At the the RPA on formation and cohesion (on r2SCAN's orbitals) level, Zr8C4N3 (space group C2/m) (remark: from hcp Zr) shows a formation energy from exact exchange plus RPA correlation (EXX+RPA) of -1.34 eV/atom.

According to r²SCAN, CaY2HfSe6 (space group Fdd2) has a volume of 27.8 A^3/atom.

According to r²SCAN, Cr3Co6NiH10 (space group C2/m) has a compression modulus of 142 GPa.

At the r²SCAN level, WTcSi (space group Pnma) shows a net magnetization of 0.00 μ_B/atom.

According to r2SCAN+U+rVV10, Pb2TiO3 (space group P21/m) has a ρ_calc of 8.73 g cm⁻³, a decomposition energy ΔEd (compound minus competing phases) of 41 meV atom⁻¹ and a DOS at EF of 0.11 per eV per atom.

At the r2SCAN+U+rVV10 level, CuAl2O4 (space group C2/m) shows a shear elastic modulus of 38 GPa and a Young modulus of 101 GPa.

According to r2SCAN+rVV10, Hf4S5 (space group Pmn21) (non-spin-polarized) has a volume of 18.4 A^3/atom.

According to GGA-PBEsol, Fe3AgAl2B3 (space group Cmcm) (remark: the magnetic order is undecided) has a maximum local moment m_max of 1.16 μ_B, a magnetisation μ0M of 0.43 T, an abs(P(EF)) of 10 % and a min(E_non-FM) − EFM of 0.0 meV per magnetic atom.